| Crystal | Case | Functional | Remark | Result |
|---|---|---|---|---|
| Ge(110), with one H on each top Ge atom | etch step (*Ge)(*GeH)2GeH + N2O(g) → (*GeH)2GeH-O-*Ge + N2(g) (N2O inserting O into the Ge-Ge back bond), 1.36 nm² cell | HSE06-D3(BJ)//r2SCAN+rVV10 | not checked against measurements | E_ads = E(surface + reactant) − E(surface) − E(reactant) -0.14 eV; E(separated products) − E(separated reactants) -2.37 eV; energy of the adsorbed products relative to the separated reactants -2.47 eV; E_des of the gaseous product 0.10 eV |
| otherwise adsorbate-free GaN(10-10) surface | reaction NH3(g) + CH3* → NH2* + CH4(g) (exchange with a surface group; the molecule's H atom bonds to the surface group's C atom, and the rest of the molecule stays on the surface) at a surface Ga atom, co-adsorbed H on an adjacent N, slab supercell with 1.32 nm² surface area per side | ωB97M-V//r2SCAN+rVV10 | not checked against measurements | adsorption energy before reaction, E(adsorbed) − E(separated) -1.66 eV; energy of reaction between isolated reactants and isolated products -0.42 eV; reaction energy ΔE, separated reactants → adsorbed products (before desorption) -0.74 eV; desorption energy of the volatile product 0.32 eV |
| clean a-Al2O3 surface | etch step COF2(g) → COF (on 1 Al and 1 O) + F (on 1 Al), with the surface's O-Al parted (COF2 breaking its C-F bond), periodic slab with a lateral area of 1.11 nm² | rev-vdW-DF2//r2SCAN+rVV10 | not checked against measurements; one patch of a glass that a learned potential made; the adsorbed state is a chemically bound adduct; the path starts from an adduct | E_ads = E(surface + reactant) − E(surface) − E(reactant) -1.51 eV |
| bare anatase TiO2(101) | reaction TiCl4 → TiCl3* + Cl* (dissociative adsorption), 1.16 nm² cell | rev-vdW-DF2//r2SCAN+rVV10 | not checked against measurements | E(pre-reaction complex) − E(surface) − E(gas-phase reactant) -1.37 eV; E_rxn of the product vs. separated reactants -1.39 eV |
| Si(100)-(2×1), with one H on each dimer atom | etch step (*Si)2(*SiH)Si• + HCl(g) → (*Si)2(*SiH)SiCl + H(g) (the dangling bond taking Cl from HCl), 1.18 nm² cell | RPBE//r2SCAN+rVV10 | not checked against measurements | E_ads = E(surface + reactant) − E(surface) − E(reactant) 0.04 eV; E(separated products) − E(separated reactants) 0.57 eV; energy of the adsorbed products relative to the separated reactants 0.59 eV; E_des of the gaseous product -0.03 eV |
| β-Si3N4(0001) with 6.0 NH2 and 6.0 NH per nm² | reaction N-Ti(NMe2)3* + N2H4 → N-Ti(NMe2)2(NHNH2)* + HNMe2 (co-reactant's ligand exchange; following N-H* + Ti(NMe2)4 → N-Ti(NMe2)3* + HNMe2; the grafted Ti is bonded to one NH of the surface), 1.50 nm² cell | RPBE//r2SCAN+rVV10 | not checked against measurements | E(pre-reaction complex) − E(surface) − E(gas-phase reactant) 0.29 eV; E(separated products) − E(separated reactants) -0.42 eV; reaction energy at the best site found, after byproduct desorption and relative to the separated reactants -0.51 eV; ΔE (separated reactants → adsorbed products, before desorption) 0.80 eV; energy of desorption of the volatile reaction product -1.22 eV |
| (101) face of α-cristobalite (SiO2) bearing 4.9 single silanols (≡Si–OH) per square nanometre | reaction O-AlMe(OiPr)* + N2H4 → O-Al(OiPr)(NHNH2)* + CH4 (co-reactant's ligand exchange; following O-H* + AlMe2(OiPr) → O-AlMe(OiPr)* + CH4; the grafted Al is bonded to one O and one OH of the surface), periodic cell with a 1.63 nm² cross section | HSE06-D3(BJ)//r2SCAN+rVV10 | not checked against measurements; includes a rearrangement of the surface | E(pre-reaction complex) − E(surface) − E(gas-phase reactant) -0.97 eV |
| (100)-oriented LiF surface | ligand transfer F* + BFCl2 → Cl* + BF2Cl, which hands Cl to a top Li atom (originally bonded to 5 F), lateral cell area of 1.18 nm² | ωB97M-V//r2SCAN+rVV10 | not checked against measurements | E_ads of the reactant prior to reaction (more negative = stronger binding) -0.93 eV; E_rxn, isolated reactants to isolated products -0.39 eV; reaction energy before product desorption, relative to the separated reactants -0.71 eV; energy to desorb the gaseous product 0.32 eV |
| Si0.5Ge0.5(100)-(2×1), with one Cl on each dimer atom | etch step (*GeCl)(*Si)2SiCl + H(g) → Si-H-Si, with the radical bridging the two atoms whose bond has parted (H• breaking the Si-Si back bond), before the step the site Si has bonds of 2.05 (to Cl), 2.35 and 2.36 (to Si) and 2.47 Å (to Ge), 1.22 nm² slab cell | r2SCAN+rVV10 | not checked against measurements; one random arrangement of the alloy | E_ads of the reactant prior to reaction (more negative = stronger binding) -0.07 eV |
| (100)-oriented HfF4 surface | ligand transfer F* + GaCl3 → Cl* + GaFCl2, which hands Cl to a top Hf atom (originally bonded to 6 F), lateral cell area of 1.52 nm² | HSE06-D3(BJ)//r2SCAN+rVV10 | not checked against measurements | E_ads of the reactant prior to reaction (more negative = stronger binding) -1.26 eV; E_rxn, isolated reactants to isolated products 0.57 eV; reaction energy before product desorption, relative to the separated reactants -0.89 eV; energy to desorb the gaseous product 1.47 eV |
| clean θ-phase TaN(0001) surface with tantalum termination | etch step SF6(g) → 3 F (each on 1 Ta) + SF3 (near the surface, with no covalent bond to it), where the SF3 is held as a cation (SF6 breaking its S-F bond), lateral cell area of 0.89 nm² | r2SCAN+rVV10 | not checked against measurements; its electronic state is in doubt; the surface is metastable, as it has a lower form | E_ads of the reactant prior to reaction (more negative = stronger binding) -0.24 eV; reaction energy with the separated reactants as the zero of energy -5.21 eV |
| hydroxylated (111) surface of bixbyite-type In2O3, bearing 3.4 bridging OH groups per square nanometre | reaction O-In(NMe2)2* + H2O → O-In(NMe2)(OH)* + HNMe2 (co-reactant's ligand exchange; following O-H* + In(NMe2)3 → O-In(NMe2)2* + HNMe2; the grafted In is bonded to two O of the surface), 1.78 nm² slab cell | ωB97M-V//r2SCAN+rVV10 | not checked against measurements | adsorption energy before reaction, E(adsorbed) − E(separated) -1.28 eV; energy of reaction between isolated reactants and isolated products -0.13 eV; E(separated products, best site found) − E(separated reactants) -0.19 eV; reaction energy ΔE, separated reactants → adsorbed products (before desorption) -0.92 eV; desorption energy of the volatile product 0.79 eV |
| pristine MgO(100) surface | ligand transfer O* + SOF2 → O-SOF* + F*, which hands F to a top Mg atom (originally bonded to 5 O), lateral cell area of 1.41 nm² | r2SCAN+rVV10 | not checked against measurements | E_ads of the reactant prior to reaction (more negative = stronger binding) -1.77 eV; best-site reaction energy, ΔEr, with the separated reactants as the zero of energy -1.21 eV |
| clean InSb(110) surface | reaction Ga(CH3)3(g) → Ga(CH3)2* + CH3* (dissociative adsorption; Ga(CH3)2 goes to the Sb atom and CH3 to the In atom) at two bonded surface atoms (bare In and bare Sb), 1.80 nm² slab cell | ωB97M-V//r2SCAN+rVV10 | not checked against measurements | adsorption energy before reaction, E(adsorbed) − E(separated) -0.71 eV; reaction energy with the separated reactants as the zero of energy, to the product -1.03 eV |
| 4H-SiC(0001) fully OH-covered, one OH per top Si atom | reaction O-H* + InMe3 → O-InMe2* + CH4 (first ligand exchange), periodic cell with a 0.98 nm² cross section | r2SCAN+rVV10 | not checked against measurements; on the hexagonally stacked one of this polytype's two terraces | E(pre-reaction complex) − E(surface) − E(gas-phase reactant) -0.70 eV; E(separated products) − E(separated reactants) -1.72 eV; ΔE (separated reactants → adsorbed products, before desorption) -1.92 eV; energy of desorption of the volatile reaction product 0.21 eV |
| pristine GaAs(110) surface | reaction H2O → OH* + H* (dissociative adsorption), 1.35 nm² slab cell | r2SCAN+rVV10 | not checked against measurements | adsorption energy before reaction, E(adsorbed) − E(separated) -0.97 eV; reaction energy with the separated reactants as the zero of energy, to the product -0.06 eV; E(product, best site found) − E(separated reactants) -0.54 eV |
| F-covered monoclinic ZrO2(-111), 18.0 F atoms/nm² | ligand transfer F* + SnCl4 → Cl* + SnFCl3, which hands Cl to a top Zr atom (originally bonded to 5 F and 3 O), lateral cell area of 1.33 nm² | HSE06-D3(BJ)//r2SCAN+rVV10 | not checked against measurements; the starting site has a lower form; the surface is metastable, as it has a lower form | E_ads of the reactant prior to reaction (more negative = stronger binding) -0.70 eV; reaction energy before product desorption, relative to the separated reactants -0.02 eV |
| TiN(111), with a full layer of NH in the places of the next N | reaction N-H* + Ta(NMe2)5 → N-Ta(NMe2)4* + HNMe2 (first ligand exchange), 0.93 nm² slab cell | rev-vdW-DF2//r2SCAN+rVV10 | not checked against measurements | adsorption energy before reaction, E(adsorbed) − E(separated) -0.81 eV; energy of reaction between isolated reactants and isolated products 0.32 eV; E(separated products, best site found) − E(separated reactants) -0.42 eV; reaction energy ΔE, separated reactants → adsorbed products (before desorption) 1.20 eV |
| ZrF4(-111) in the β phase | ligand transfer F* + SOCl2 → Cl* + SOFCl, which hands Cl to a top Zr atom (originally bonded to 6 F), lateral cell area of 1.80 nm² | ωB97M-V//r2SCAN+rVV10 | not checked against measurements | E_ads of the reactant prior to reaction (more negative = stronger binding) -0.83 eV; E_rxn, isolated reactants to isolated products 0.35 eV; reaction energy before product desorption, relative to the separated reactants 0.69 eV; overall reaction energy for the lowest-energy surface structure found, separated reactants to separated products 0.14 eV |
| bare monoclinic HfO2(-111) | reaction ZnEt2 → ZnEt* + Et* (dissociative adsorption), 1.31 nm² cell | r2SCAN+rVV10 | not checked against measurements | E(pre-reaction complex) − E(surface) − E(gas-phase reactant) -1.67 eV; E_rxn of the product vs. separated reactants -1.06 eV; ΔEr (separated reactants → product) at the best site found -1.28 eV |
| bare AlN(10-10) | etch step *AlCl + HCl(g) → *AlCl-Cl + H (on 1 N), where Cl is shared with Al (HCl splitting its H-Cl bond; once the site has reacted with 1 HCl), 0.93 nm² cell | r2SCAN+rVV10 | not checked against measurements | E_ads = E(surface + reactant) − E(surface) − E(reactant) -0.96 eV |
| monolayer MoS2, with one top S in 16 missing | etch step SF4(g) → F (on 3 Mo) + SF3 (near the surface, with no covalent bond to it) (SF4 breaking its S-F bond), 1.40 nm² cell | RPBE//r2SCAN+rVV10 | not checked against measurements | E_ads = E(surface + reactant) − E(surface) − E(reactant) 0.18 eV |
| clean (111) surface of Al | reaction AlCl3 → AlCl2* + Cl* (dissociative adsorption), 1.10 nm² slab cell | rev-vdW-DF2//r2SCAN+rVV10 | not checked against measurements | adsorption energy before reaction, E(adsorbed) − E(separated) -1.24 eV; reaction energy with the separated reactants as the zero of energy, to the product -0.90 eV; E(product, best site found) − E(separated reactants) -0.96 eV |
| clean InAs(110) | reaction Zn(C2H5)2(g) → ZnC2H5* + C2H5* (dissociative adsorption; ZnC2H5 goes to the As atom and C2H5 to the In atom) at two bonded surface atoms (bare In and bare As), 1.57 nm² cell | r2SCAN+rVV10 | not checked against measurements | adsorption energy before reaction, E(adsorbed) − E(separated) -1.01 eV; reaction energy with the separated reactants as the zero of energy, to the product -1.22 eV |